* gas-phase dissociative ionization e⁻ + GeMe3(iPr) → GeMe3⁺ + iPr + 2 e⁻: r²SCAN-D4//ωB97X-D3(BJ) (remark: not checked against measurements) thermochemical onset at 0 K 9.18 eV
* gas-phase dissociative ionization e⁻ + SiMe(NEt2) → Si(NEt2) + CH3⁺ + 2 e⁻: PBE0-D3(BJ)//ωB97X-D3(BJ) (remark: not checked against measurements) thermochemical onset at 0 K 12.96 eV
* gas-phase dissociative electron attachment e⁻ + Rh(EtCp)(C2H4)2 → Rh(C2H4)2 + EtCp⁻: ωB97M-V//ωB97X-D3(BJ) (remark: not checked against measurements) thermochemical onset at 0 K 1.68 eV
* the gas-phase dissociative electron attachment e⁻ + AgMe → Ag⁻ + CH3: ωB97M-V//ωB97X-D3(BJ) (remark: not checked against measurements) thermochemical onset at 0 K 0.78 eV
* the gas-phase dissociative electron attachment e⁻ + InMeCl2 → InMeCl⁻ + Cl: ωB97M-V//ωB97X-D3(BJ) (remark: not checked against measurements) thermochemical onset at 0 K 1.86 eV
* the gas-phase ion-pair formation e⁻ + [LiCl]2 → LiCl⁺ + LiCl⁻ + e⁻: CCSD(T)//ωB97X-D3(BJ) (remark: not checked against measurements) thermochemical onset at 0 K 11.23 eV
* the gas-phase dissociative electron attachment e⁻ + GeCl4(NH3) → GeCl3(NH3)⁻ (as loosely held pieces) + Cl: B2GP-PLYP-D3(BJ)//ωB97X-D3(BJ) (remark: not checked against measurements) thermochemical onset at 0 K -0.18 eV
* gas-phase dissociative ionization e⁻ + (SiMeCl2)2 → CH3SiCl2SiCl2 + CH3⁺ + 2 e⁻, parent molecule: 1,1,2,2-tetrachloro-1,2-dimethyldisilane: CCSD(T)//ωB97X-D3(BJ) (remark: not checked against measurements) thermochemical onset at 0 K 13.66 eV
* process e⁻ + InCl2(OCH2CF3) → InCl2 + OCH2CF3⁻ (dissociative attachment, gas phase): B2GP-PLYP-D3(BJ)//ωB97X-D3(BJ) (remark: not checked against measurements) thermochemical onset at 0 K 0.66 eV
* gas-phase dissociative electron attachment e⁻ + Se(OH)(OEt) → Se(OH) + OEt⁻: PBE0-D3(BJ)//ωB97X-D3(BJ) (remark: not checked against measurements) thermochemical onset at 0 K 0.82 eV
* gas-phase dissociative ionization e⁻ + Ni(CO)2(CNMe) → Ni(CO)(CNMe) + CO⁺ + 2 e⁻, CNMe: methyl isocyanide: B2GP-PLYP-D3(BJ)//ωB97X-D3(BJ) (remark: not checked against measurements) thermochemical onset at 0 K 15.76 eV
* gas-phase dissociative electron attachment e⁻ + AsCl2(OEt) → AsCl(OEt) + Cl⁻: CCSD(T)//ωB97X-D3(BJ) (remark: not checked against measurements) thermochemical onset at 0 K -0.13 eV
* H⁺ fragment ion production via e⁻ + GeHF2Cl → GeF2Cl + H⁺ + 2e⁻ in the gas phase: CCSD(T)//ωB97X-D3(BJ) (remark: not checked against measurements) thermochemical onset at 0 K 17.20 eV
* the gas-phase dissociative ionization e⁻ + MoO2(acac)2 → MoO(acac)2⁺ + O + 2 e⁻, acac: acetylacetonato: ωB97M-V//ωB97X-D3(BJ) (remark: not checked against measurements) thermochemical onset at 0 K 10.69 eV
* dissociative electron attachment to gas-phase SF5Cl yielding SF4Cl⁻ + F: ωB97M-V//ωB97X-D3(BJ) (remark: not checked against measurements) thermochemical onset at 0 K -0.45 eV
* gas-phase dissociative ionization e⁻ + GeCl3(OPh) → GeCl2(OPh)⁺ + Cl + 2 e⁻: B2GP-PLYP-D3(BJ)//ωB97X-D3(BJ) (remark: not checked against measurements) thermochemical onset at 0 K 11.77 eV